Crystal & System & Theory & Remark & Result \\
\hline
bare Cu(111) & reaction Hf(NMe2)4 → Hf(NMe2)3* + NMe2* (Hf(NMe2)4 = tetrakis(dimethylamido)hafnium) at a full inhibitor layer of butyltrihydroxysilane (bound by Si(nBu)(OH)3 → SiC4H11O3* + ½ H2; 5.4 per nm²), less one molecule per cell,, 1.48 nm² cell, gas at 10 Pa & transition-state theory on rev-vdW-DF2//r2SCAN+rVV10 & not checked against measurements; a surface atom is drawn up, over an unknown barrier; from a constrained structure, not a true saddle; the final products' energy is unknown; the inhibitors move aside, over an unknown barrier; the reference layer relaxed to a lower form; with estimated vibrations & common logarithm of the net per-site reaction rate in s⁻¹ at 150 °C, competition from other reactions ignored -47.3; common logarithm of the net per-site reaction rate in s⁻¹ at 250 °C, competition from other reactions ignored -39.3; common logarithm of the net per-site reaction rate in s⁻¹ at 350 °C, competition from other reactions ignored -33.8 \\
bare Mo(110) versus hydroxylated monoclinic HfO2(-111), with 2.3 terminal OH and 2.3 bridging OH per nm² & initial uptake of MoF6 with no inhibitor, under 10 Pa of precursor & transition-state theory on r2SCAN+rVV10 (no better than guessing on published processes) & this method missed its lab check on sticking probabilities; first steps on ideal surfaces, not a film's selectivity; the reference surface relaxed to a lower form; this approach missed its lab check on selectivity; uptake on Mo(110) may be too high; uptake on crystalline HfO2 may be too high & log10 of the uptake rate on Mo(110) over that on crystalline HfO2 (250 °C) 0.0; log10 of the uptake rate on Mo(110) over that on crystalline HfO2 (400 °C) 0.0; log10 of the uptake rate on Mo(110) over that on crystalline HfO2 (550 °C) 0.0 \\
amorphous SiO2 with 4.1 OH/nm² & reaction Ru(tmm)(CO)3 → Ru(tmm)(CO)2* + CO (Ru(tmm)(CO)3 = tricarbonyl(trimethylenemethane)ruthenium) at a full inhibitor layer of octylphosphonic acid (bound by OctPO3H2 + OH* → PC8H18O3* + H2O; 4.1 per nm²), 10 Pa gas pressure, 1.45 nm² cell & transition-state theory on HSE06-D3(BJ)//r2SCAN+rVV10 & not checked against measurements; from a constrained structure, not a true saddle; one patch of a glass that a learned potential made; the final products' energy is unknown; the slab has a lower form; with estimated vibrations & common logarithm of the net per-site reaction rate in s⁻¹ at 150 °C, competition from other reactions ignored -73.5; common logarithm of the net per-site reaction rate in s⁻¹ at 250 °C, competition from other reactions ignored -59.8; common logarithm of the net per-site reaction rate in s⁻¹ at 350 °C, competition from other reactions ignored -50.5 \\
bare Mo(110) surface & reaction C11H19O2* + H2 → Hthd + H* at a full inhibitor layer of 2,2,6,6-tetramethyl-3,5-heptanedione (enol) (bound by Hthd → C11H19O2* + ½ H2; 1.3 per nm²), 1.54 nm² of surface per supercell & rev-vdW-DF2//r2SCAN+rVV10 & r2SCAN+rVV10 missed its lab check on layers' densities and losses; a higher saddle may lie on the way & TS energy relative to separated reactants 0.71 eV; largest barrier from any local minimum along the path 1.39 eV \\
bare Ru(0001) surface & H2 adsorbed on a full inhibitor layer of benzaldehyde (bound by benzaldehyde → C7H5O* + ½ H2; 2.5 per nm²), 10 Pa gas pressure, 1.57 nm² cell & transition-state theory on rev-vdW-DF2//r2SCAN+rVV10 & r2SCAN+rVV10 missed its lab check on layers' densities and losses; includes a rearrangement of the surface & log10 of the fractional coverage of physisorbed or chemisorbed intact molecules in equilibrium with the gas at 250 °C, not counting reactions -10.5 \\
4H-SiC(0001) with 1 ML of H (one atop each surface Si) & reaction Si-H* + Ru(PhEt)(Et-chd) → Si-Ru(PhEt)(Et-chd·H)* (Ru(PhEt)(Et-chd) = (1-ethyl-1,4-cyclohexadiene)(ethylbenzene)ruthenium), 0.98 nm² of surface per supercell & optB88-vdW//r2SCAN+rVV10 & r2SCAN+rVV10 missed its lab check on barriers; a lower path may exist; crowded by its periodic images; its electronic state is in doubt; on the hexagonally stacked one of this polytype's two terraces; the path was followed in a higher electronic state; the saddle may be that of another motion & surface reaction barrier starting from the adsorbed state 3.07 eV \\
amorphous HfO2 with 6.7 OH/nm² & reaction Hf(NO3)4 → Hf(NO3)3* + NO3* at a full inhibitor layer of aniline (bound by aniline + OH* → C6H6N* + H2O; 4.2 per nm²), 1.19 nm² of surface per supercell & r2SCAN+rVV10 & not checked against measurements; one patch of a glass that a learned potential made; other bonds change too & energy of the adsorbed products relative to the separated reactants 1.15 eV \\
bare Co(0001) surface & (1-ethyl-1,4-cyclohexadiene)(ethylbenzene)ruthenium adsorbed, 10 Pa gas pressure, 1.47 nm² cell & transition-state theory on rev-vdW-DF2//r2SCAN+rVV10 & this method missed its lab check on desorption; the adsorbed molecule has a nearly broken bond & log10 of the fractional coverage of physisorbed or chemisorbed intact molecules in equilibrium with the gas at 250 °C, not counting reactions 0.0 \\
clean TiN(100) & H2 adsorbed on a full inhibitor layer of pivalic acid (bound by tBuCOOH → C5H9O2* + ½ H2; 3.9 per nm²), 1.78 nm² of surface per supercell & r2SCAN+rVV10 & the reference surface relaxed to a lower form & change in the surface-normal dipole moment per cell on adsorption, positive if its positive end is on the vacuum side 0.02 e Å; ΔΦ -0.03 eV; adsorption-energy ZPE correction 0.12 eV; harmonic ΔS of adsorption at 250 °C and 1 bar -98 J/(mol K) \\
amorphous MoO3 with 4.1 OH/nm² (model of the native oxide on Mo) & reaction C4H12NOSi* + H2O → C4H13NOSi + OH* at a full inhibitor layer of bis(dimethylamino)dimethylsilane (bound by SiMe2(NMe2)2 + H* → SiC4H12N* + C2H7N; 2.0 per nm²), 10 Pa gas pressure, 1.46 nm² cell & transition-state theory on HSE06-D3(BJ)//r2SCAN+rVV10 & r2SCAN+rVV10 missed its lab check on layers' densities and losses; from a constrained structure, not a true saddle; one patch of a glass that a learned potential made; with estimated vibrations & common logarithm of the net per-site reaction rate in s⁻¹ at 150 °C, competition from other reactions ignored -10.0; common logarithm of the net per-site reaction rate in s⁻¹ at 250 °C, competition from other reactions ignored -7.5; common logarithm of the net per-site reaction rate in s⁻¹ at 350 °C, competition from other reactions ignored -5.8; common logarithm of the net per-site reaction rate in s⁻¹ at 450 °C, competition from other reactions ignored -4.5 \\
(2×1)-reconstructed Si0.5Ge0.5(100) with every dimer atom capped by one H, versus a-SiO2 bearing 4.1 OH nm⁻² & initial uptake of Si3H8 with no inhibitor, under 10 Pa of precursor & transition-state theory on r2SCAN+rVV10 (no better than guessing on published processes) & this method missed its lab check on sticking probabilities; first steps on ideal surfaces, not a film's selectivity; one patch of a glass that a learned potential made; the slab has a lower form; this approach missed its lab check on selectivity & log₁₀ of the ratio of uptake rates, H-terminated SiGe to SiO2, at 400 °C -3.6; log₁₀ of the ratio of uptake rates, H-terminated SiGe to SiO2, at 500 °C -3.0; log₁₀ of the ratio of uptake rates, H-terminated SiGe to SiO2, at 600 °C -2.5 \\
W native oxide, modeled as a-WO3 with 4.1 OH/nm² & reaction O-H* + MoO2Cl2 → O-MoO2Cl* + HCl at a full inhibitor layer of trimethoxy(propyl)silane (bound by Si(nPr)(OMe)3 + H* → SiC5H13O2* + CH4O; 2.0 per nm²), 1.46 nm² of surface per supercell & ωB97M-V//r2SCAN+rVV10 & not checked against measurements; from a constrained structure, not a true saddle; one patch of a glass that a learned potential made & TS energy relative to separated reactants 0.33 eV; surface reaction barrier starting from the adsorbed state 1.07 eV; ΔETS, inhibited minus uninhibited surface, each at its best site 0.54 eV \\
OH-covered wurtzite CoO(0001) (5.7 bridging OH/nm²) as a model for the native oxide on Co & reaction O-H* + Mo(PhEt)2 → O-Mo(PhEt)(PhEt·H)* (Mo(PhEt)2 = bis(ethylbenzene)molybdenum), 10 Pa gas pressure, 1.40 nm² cell & transition-state theory on optB88-vdW//r2SCAN+rVV10 & r2SCAN+rVV10 missed its lab check on sticking probabilities; a lower path may exist; this method nearly closes the oxide's gap; with estimated vibrations & log10[k(250 °C)/s⁻¹] for the adsorbed precursor state reacting -2.2 \\
Cu2O(100) with 5.6 bridging OH per nm² (a model of copper's native oxide), carrying the product of O-H* + WF6 → O-WF5* + HF & H2 adsorbed, 1.43 nm² cell & r2SCAN+rVV10 & - & d_min(H_molecule–O_surface) 2.56 Å; Bader charge of the adsorbate 0.00 e \\
Si0.5Ge0.5(100), with OH on each dimer's Si and H on its Ge, on alternate sides of the row & reaction Ge-H* + Ru(EtCp)2 → Ge-Ru(EtCp)* + EtCpH (Ru(EtCp)2 = bis(ethylcyclopentadienyl)ruthenium) at a full inhibitor layer of (dimethylamino)trimethylsilane (bound by SiMe3(NMe2) + H* → SiC3H9* + C2H7N; 3.3 per nm²), less one molecule per cell,, 1.22 nm² cell & rev-vdW-DF2//r2SCAN+rVV10 & not checked against measurements; a higher saddle may lie on the way; from a constrained structure, not a true saddle; one random arrangement of the alloy & TS energy relative to separated reactants 2.73 eV; surface reaction barrier starting from the adsorbed state 3.57 eV; ΔETS, inhibited minus uninhibited surface, each at its best site 1.74 eV \\
(2×1) oxygen-covered W(110) surface (½ ML in threefold sites) & reaction MoO2Cl2 → MoO2Cl* + Cl*, 10 Pa gas pressure, 1.13 nm² cell & transition-state theory on r2SCAN+rVV10 & this method missed its lab check on sticking probabilities; a lower path may exist; a structure isn't fully relaxed; other bonds change too & log10 of the reverse rate constant in s⁻¹ at 250 °C 6.6 \\